compound & space group & case & functional & remark & result \\
\hline
Ni6W7(10-11) & R-3m, rhombohedral & 4.1 Å film & vdW-DF3-opt1 & doubtful: it includes the strain energy of another functional's geometry & E_surf 3.31 J m-2 \\
AuTa8(001) & I4/mmm, tetragonal & 6.8 Å film & DFT-r2SCAN & - & mean nearest-neighbor separation 2.764 Å; separation of the film's two opposite outermost atomic planes 5.338 Å; shortest interatomic distance d_min 2.717 Å \\
GeSi5Sn6 & Pm, monoclinic & neutral Si_Sn (site 5 of 6), 24-atom cell & DFT-r2SCAN & - & average nearest-neighbor outward relaxation at the defect site -0.149 Å; maximum host-atom displacement 0.158 Å \\
V4TiNbGa4 & P4/m & - & DFT-HSE06 & - & ΔEf -0.26 eV atom⁻¹ \\
V8Mo4Cr & C2/m & - & DFT-r2SCAN & - & atomic volume 13.8 A^3/atom \\
Ga2In2Se3Te & Pm, monoclinic & - & vdW-DF2 & - & atomic volume 32.8 A^3/atom \\
AlAsGa6Sb6 & Imm2, orthorhombic & - & DFT-r2SCAN & - & a-axis length 4.297 Å; b 30.03 Å; unit-cell edge length c 6.064 Å \\
Co5Nb4Ni3 & Pm, monoclinic & - & DFT-PBEsol & - & density ρ 9.487 g/cc; mean nearest-neighbor separation 2.469 Å; a-axis length 4.689 Å; b 7.691 Å; unit-cell edge length c 4.705 Å; lattice angle β of the conventional cell 119.7 degrees \\
Au4Nb & - & thin (0001)-oriented layer, about 12 Å thick ({111} on the underlying cubic axes), with Hg for the outermost Au & WC & - & density of states within about 0.2 eV of the Fermi energy 0.615 states/eV per atom \\
CrMoO7V & P-1, triclinic & - & DFT-PBEsol & - & max. atomic spin moment ms 2.252 μ_B \\
Br3Rb2Tl(001) & Immm, orthorhombic & 21.5 Å film & DFT (LDA) & - & CBM depth below vacuum 1.76 eV \\
AlAs2In2P(10-10) & P-3m1, trigonal & 10.0 Å film & DFT-HSE06 & doubtful: it includes the strain energy of another functional's geometry & E_surf 0.48 J m-2 \\